We ran r²SCAN+rVV10 on ordered Mg₀.₂Zn₀.₈O (P3m1, #156) (remark: or more) and found that its largest principal effective mass of holes is 50 m0. We ran r2SCAN on wurtzite GaP and found that its largest principal effective mass of holes is 0.89 m0, its energy separation between the highest and second-highest valence bands at the VBM k-point is 0.00 eV, its minimum splitting between the top two valence bands near the VBM is 0.00 eV and its abs(E_v↑ − E_v↓) is 0.00 eV. Experimentally, GaP (F-43m) has a hole mass of 0.6 m_e (weighted average). We ran r²SCAN+rVV10 on Cd4TeSe3 (Pmm2) and found that its largest principal effective mass of holes is 44.94 m0, its energy separation between the highest and second-highest valence bands at the VBM k-point is 0.16 eV, its minimum splitting between the top two valence bands near the VBM is 0.08 eV and its abs(E_v↑ − E_v↓) is 0.00 eV. When BiSc3S6 (Pnma) is calculated with r²SCAN+rVV10, the largest principal effective mass of holes is 1.88 m0, the energy separation between the highest and second-highest valence bands at the VBM k-point is 0.14 eV, the minimum splitting between the top two valence bands near the VBM is 0.04 eV and the abs(E_v↑ − E_v↓) is 0.00 eV. When LaKSiS₄ (P2₁, #4) is calculated with r2SCAN (remark: or more), the largest principal effective mass of holes is 50 m0. When MgBeSi2P4 (I-4) is calculated with r2SCAN, the largest principal effective mass of holes is 0.66 m0, the energy separation between the highest and second-highest valence bands at the VBM k-point is 0.00 eV, the minimum splitting between the top two valence bands near the VBM is 0.00 eV and the abs(E_v↑ − E_v↓) is 0.00 eV. When Al₂Sr₃O₆ (R3̄m, #166) is calculated with r²SCAN+rVV10 (remark: or more), the largest principal effective mass of holes is 50 m0. We ran r2SCAN on Al₁₀Ge₂O₁₉ (Cmc2₁, #36) (remark: or more) and found that its largest principal effective mass of holes is 50 m0. We ran r²SCAN+rVV10 on CaYAlO4 (I4mm) (remark: or more) and found that its largest principal effective mass of holes is 50 m0. When Sn₇Ba₁₆CS₃₂ (P1, #1) is calculated with r²SCAN+rVV10 (remark: or more), the largest principal effective mass of holes is 50 m0. We ran r²SCAN+rVV10 on In₂Ba₂O₅ (Ima2, #46) (remark: or more) and found that its largest principal effective mass of holes is 50 m0. When B4C (Cm) is calculated with r2SCAN, the largest principal effective mass of holes is 1.27 m0, the energy separation between the highest and second-highest valence bands at the VBM k-point is 1.27 eV, the minimum splitting between the top two valence bands near the VBM is 1.15 eV and the abs(E_v↑ − E_v↓) is 0.00 eV. We ran r2SCAN on Al₂InAs₃ (Cc, #9) and found that its largest principal effective mass of holes is 0.75 m0, its energy separation between the highest and second-highest valence bands at the VBM k-point is 0.01 eV, its minimum splitting between the top two valence bands near the VBM is 0.00 eV and its abs(E_v↑ − E_v↓) is 0.00 eV. When Ga₂Sr₂O₅ (Ima2, #46) is calculated with r²SCAN+rVV10 (remark: or more), the largest principal effective mass of holes is 50 m0. When Y₂Ba₂O₅ (Pbam, #55) is calculated with r2SCAN (remark: or more), the largest principal effective mass of holes is 50 m0. We ran r2SCAN on InAsO3 (R3m) and found that its largest principal effective mass of holes is 4.58 m0, its energy separation between the highest and second-highest valence bands at the VBM k-point is 0.64 eV, its minimum splitting between the top two valence bands near the VBM is 0.35 eV and its abs(E_v↑ − E_v↓) is 0.00 eV. We ran r2SCAN on Sr3Ga2O6 (I4/mmm) (remark: or more) and found that its largest principal effective mass of holes is 50 m0. When In₂Ba₃O₆ (I4/mmm, #139) is calculated with r2SCAN (remark: or more), the largest principal effective mass of holes is 50 m0. We ran r2SCAN on In₃TlS₅ (C2/m, #12) and found that its largest principal effective mass of holes is 5.62 m0, its energy separation between the highest and second-highest valence bands at the VBM k-point is 0.33 eV, its minimum splitting between the top two valence bands near the VBM is 0.04 eV and its abs(E_v↑ − E_v↓) is 0.00 eV. When Sn₂P₂Se₆ (P2₁/c, #14) is calculated with r²SCAN+rVV10, the largest principal effective mass of holes is 2.80 m0, the energy separation between the highest and second-highest valence bands at the VBM k-point is 0.25 eV, the minimum splitting between the top two valence bands near the VBM is 0.00 eV and the abs(E_v↑ − E_v↓) is 0.00 eV. We ran r²SCAN+rVV10 on KHgNO₃Cl₂ (P6₃/mmc, #194) (remark: or more) and found that its largest principal effective mass of holes is 50 m0. When BeTe (F4̄3m, #216) is calculated with r2SCAN, the largest principal effective mass of holes is 0.41 m0, the energy separation between the highest and second-highest valence bands at the VBM k-point is 0.00 eV, the minimum splitting between the top two valence bands near the VBM is 0.00 eV and the abs(E_v↑ − E_v↓) is 0.00 eV. We ran r2SCAN on Be₈Cd₈Si₁₆BiAs₃₁ (P1, #1) and found that its largest principal effective mass of holes is 5.69 m0, its energy separation between the highest and second-highest valence bands at the VBM k-point is 0.08 eV, its minimum splitting between the top two valence bands near the VBM is 0.01 eV and its abs(E_v↑ − E_v↓) is 0.00 eV. We ran r2SCAN on Cu3SnP7 (P21/m) and found that its largest principal effective mass of holes is 1.04 m0, its energy separation between the highest and second-highest valence bands at the VBM k-point is 0.51 eV, its minimum splitting between the top two valence bands near the VBM is 0.24 eV and its abs(E_v↑ − E_v↓) is 0.00 eV. We ran a calculation of effective masses (r²SCAN on HSE06's structure, without spin-orbit coupling) on Ga₄CaO₇ (C2/c, #15) (remark: or more) and found that its largest principal effective mass of holes is 50 m0. We ran r2SCAN on AlInO₃ (P6₃/mmc, #194) and found that its largest principal effective mass of holes is 3.06 m0, its energy separation between the highest and second-highest valence bands at the VBM k-point is 0.53 eV, its minimum splitting between the top two valence bands near the VBM is 0.12 eV and its abs(E_v↑ − E_v↓) is 0.00 eV. We ran r²SCAN+rVV10 on TiMgN₂ (R3̄m, #166) and found that its largest principal effective mass of holes is 2.15 m0, its energy separation between the highest and second-highest valence bands at the VBM k-point is 0.00 eV, its minimum splitting between the top two valence bands near the VBM is 0.00 eV and its abs(E_v↑ − E_v↓) is 0.00 eV.